DFT results

Within PET-OMat-S (machine-learned potential), monoclinic tantalum niobium carbide (TaNbC<sub>2</sub>) (C2/m) is found to have a B<sub>0</sub> of 300 GPa.

monoclinic Cd<sub>4</sub>S<sub>2</sub>SeTe (Cm) was studied in PBEsol, where its B<sub>0</sub> equals 52 GPa.

Within PBEsol, YNbO4 (P2/c) is found to have a B<sub>0</sub> of 161 GPa.

trigonal Mg<sub>4</sub>SnSi<sub>3</sub>N<sub>8</sub> (P3m1) was studied in PET-OMAD-S+D3(BJ) (machine-learned potential), where its B<sub>0</sub> equals 153 GPa.